| crystal | space group | system | method | remark | result |
|---|---|---|---|---|---|
| BaYZnAg₃ | Cc, monoclinic | - | DFT (PBEsol) | doubtful: the cell and its end members may not have kept one structure | ΔH_mix relative to BaYZn₄ (Immm) and BaYAg₄ (Immm) -8.323 meV atom⁻¹ |
| Zr₂Ti₂PbGa | I4mm, tetragonal | - | MACE-MPA-0 (machine-learned potential) | - | shear modulus (VRH average) 43.61 GPa; Hill-averaged Young's modulus 114.5 GPa; elastic stiffness coefficient c11 124.4 GPa; elastic stiffness coefficient c12 82.78 GPa; elastic stiffness coefficient c13 83.72 GPa; elastic stiffness coefficient c33 180.1 GPa |
| MgTaPt₂ | P4/mmm, tetragonal | - | DFT (PBEsol) | - | heat of formation -0.75 eV per atom |
| YCuAu₂ | I4/mmm, tetragonal | - | BEEF-vdW | - | V/N 20.0 Å^3/atom |
| RbNaZn₂P₂ | P4mm, tetragonal | - | r²SCAN+D4 | without LO-TO splitting | highest phonon wavenumber at q = 0 (without LO–TO splitting) 301 cm-1 |
| MgLu₂GeO₆ | R3, rhombohedral | +2.4% equibiaxial strain in (0001) | DFT (PBEsol) | - | E_strain 14.46 meV atom⁻¹; direction-averaged in-plane stress σ_ip (positive for tension) 8.519 GPa |
| CaPdAl6 | P4/mmm | - | r2SCAN meta-GGA | - | lowest zone-center optical phonon frequency (negative if imaginary) 106.2 cm-1 |
| IST | Immm, orthorhombic | 1 GPa | vdW-DF2 | - | calculated energy band gap 0.00 eV |
| Cu2HgSiSeS2Te | Cm | - | DFT (PBEsol) | - | V/N 21.6 Å^3/atom |
| Pt₄Pd₅Au₃ | Cm, monoclinic | - | DFT (PBEsol) | - | density of states within about 0.4 eV of the Fermi energy 1.245 states/eV per atom; shear modulus (VRH average) 55.83 GPa; Hill-averaged Young's modulus 154.7 GPa; ω_max(Γ) of the simulation cell 213.0 cm-1; polycrystalline Poisson's ratio ν (Hill average) 0.385; isotropic aggregate V_P 4.160 km s⁻¹ |
| InGa₃PSb₃ | P3m1, trigonal | at the lattice parameters of InGa₃PAs₃ | HSE06 hybrid DFT | - | density of states within about 0.2 eV of the Fermi energy 0.047 states/eV per atom |
| LaInSi₂ | P3̄m1, trigonal | - | HSE06 hybrid DFT | - | heat of formation -0.44 eV per atom |